First-principles data

- the gas-phase ion-pair formation e⁻ + RuCp(SiH3)(CO)2 → RuCp(SiH3)(CO)⁻ (rearranged) + CO⁺ + e⁻: B2GP-PLYP-D3(BJ)//ωB97X-D3(BJ) (remark: not checked against measurements) thermochemical threshold energy at 0 K 14.85 eV
- the gas-phase dissociative ionization e⁻ + GeCl3(OMe) → GeCl3 + OCH3⁺ (rearranged) + 2 e⁻: r2SCAN-D4//ωB97X-D3(BJ) (remark: not checked against measurements) thermochemical threshold energy at 0 K 10.79 eV
- the gas-phase dissociative electron attachment e⁻ + Si(NMe2)3(OiPr) → Si(NMe2)3 + OiPr⁻: ωB97M-V//ωB97X-D3(BJ) (remark: not checked against measurements) thermochemical threshold energy at 0 K 3.63 eV
- gas-phase dissociative electron attachment e⁻ + S(OH)(OEt) → S(OEt)⁻ + OH: r2SCAN-D4//ωB97X-D3(BJ) (remark: not checked against measurements) thermochemical threshold energy at 0 K 1.44 eV
- dissociative attachment of a free electron to TeOF3 (gas phase, products TeOF2⁻ and F): ωB97M-V//ωB97X-D3(BJ) (remark: not checked against measurements) thermochemical threshold energy at 0 K -0.18 eV
- gas-phase dissociative electron attachment e⁻ + MoOCl(NMe2) → MoO(NMe2) + Cl⁻: B2GP-PLYP-D3(BJ)//ωB97X-D3(BJ) (remark: not checked against measurements; a ground state's spin is unsure) thermochemical threshold energy at 0 K 0.99 eV
- the gas-phase dissociative electron attachment e⁻ + Se(vinyl)Cl → SeCl⁻ + C2H3: PBE0-D3(BJ)//ωB97X-D3(BJ) (remark: not checked against measurements) thermochemical threshold energy at 0 K 0.69 eV
- the gas-phase dissociative ionization e⁻ + RuCpH(CO)2 → RuCp(CO)2⁺ + H + 2 e⁻: B2GP-PLYP-D3(BJ)//ωB97X-D3(BJ) (remark: not checked against measurements) thermochemical threshold energy at 0 K 10.08 eV
- gas-phase dissociative ionization e⁻ + Zr(MeCp)2Me → Zr(MeCp)2 + CH3⁺ + 2 e⁻: ωB97M-V//ωB97X-D3(BJ) (remark: not checked against measurements) thermochemical threshold energy at 0 K 12.76 eV
- gas-phase dissociative ionization e⁻ + Hf(EtCp)(NMe2)3 → Hf(EtCp)(NMe2)2⁺ (rearranged) + NMe2 + 2 e⁻: B2GP-PLYP-D3(BJ)//ωB97X-D3(BJ) (remark: not checked against measurements) thermochemical threshold energy at 0 K 8.77 eV
- the gas-phase dissociative electron attachment e⁻ + BH(NEt2) → B(NEt2) + H⁻: PBE0-D3(BJ)//ωB97X-D3(BJ) (remark: not checked against measurements) thermochemical threshold energy at 0 K 2.53 eV
- reaction MoOF(g) + e⁻ → MoF⁺(g) + O(g) + 2e⁻: CCSD(T)//ωB97X-D3(BJ) (remark: not checked against measurements; some of this molecule's thresholds have a large triples correction) thermochemical threshold energy at 0 K 14.63 eV